DFT results

[PBE+D3(BJ)] BAlN2 (P3m1), (11-20) surface, 8.6 Å film (remark: doubtful: it includes the strain energy of another functional's geometry): γ_surf = 1.4 J m⁻²
[PBEsol] CaAg (Cmcm), (001) surface, 13.7 Å film: γ_surf = 0.8 J m⁻²
[PBEsol] Ga2NAs (P3m1), (11-20) surface, 7.1 Å film: γ_surf = 0.1 J m⁻²
[PBEsol+D3] ZB indium phosphide(1 1 0) surface, 12.6 Å thick (remark: doubtful: it includes the strain energy of another functional's geometry): γ_surf = 0.8 J m⁻² [experiment: surface energy = 0.86 J/m² (single crystal, (110) face, indentation bend fracture)]
[LDA] WC-type molybdenum phosphide(11-20) surface, 9.6 Å thick (remark: doubtful: it includes the strain energy of another functional's geometry): γ_surf = 2.8 J m⁻²
[PET-OMat-S (machine-learned potential)] tetragonal CuPt(1 1 0) surface (P4mm, No. 99), 7.7 Å thick: γ_surf = 1.8 J m⁻²
[PBE+D3(BJ)] SnGeO4 (P2/c), (001) surface, 7.6 Å film (remark: doubtful: it includes the strain energy of another functional's geometry): γ_surf = 1.7 J m⁻²
[PBE] tetragonal zirconium silicate(1 0 0) surface (I-4m2, No. 119), 7.4 Å thick (remark: doubtful: it includes the strain energy of another functional's geometry): γ_surf = 0.6 J m⁻²